We ran r²SCAN on tetragonal ZrNiP₂ in P4/nmm, tetragonal and found that its a-axis resistivity at 300 K is 20 uOhm cm and its ρc(300 K) is 69 uOhm cm.
When tetragonal WSi in P4/nmm, tetragonal is calculated with r²SCAN, the a-axis resistivity at 300 K is 15 uOhm cm and the ρc(300 K) is 16 uOhm cm.
When tetragonal BaCuIn₂Sn in I4mm, tetragonal is calculated with PBEsol+SOC, the a-axis resistivity at 300 K is 18 uOhm cm and the ρc(300 K) is 33 uOhm cm.
We ran PBEsol+SOC on orthorhombic CaAu₂ in Imma, orthorhombic and found that its a-axis resistivity at 300 K is 9.0 uOhm cm, its 300 K resistivity in the b direction is 16 uOhm cm and its ρc(300 K) is 12 uOhm cm.